Simulation summary

boron diffusion along the Σ9 (114)[1-10] symmetric tilt grain boundary in bcc W | RPBE (remark: the same calculation in r2SCAN missed its lab check) | relative energy of substitutional B, referenced to the most stable B state there 2.11 eV | energy penalty for interstitial occupancy by B relative to its most stable state there 0.00 eV
boron diffusion along the Σ9 (221)[1-10] symmetric tilt grain boundary in bcc Mo | DFT (PBEsol) (remark: the same calculation in r2SCAN missed its lab check) | relative energy of substitutional B, referenced to the most stable B state there 0.31 eV | energy penalty for interstitial occupancy by B relative to its most stable state there 0.00 eV
B migration in bulk Rh | RPBE (remark: the same calculation in r2SCAN missed its lab check) | relative energy of substitutional B, referenced to the most stable B state there 1.25 eV | energy penalty for interstitial occupancy by B relative to its most stable state there 0.00 eV
boron diffusion along the Σ5 (210)[001] symmetric tilt grain boundary in fcc iridium | RPBE (remark: the same calculation in r2SCAN missed its lab check) | relative energy of substitutional B, referenced to the most stable B state there 1.15 eV | energy penalty for interstitial occupancy by B relative to its most stable state there 0.00 eV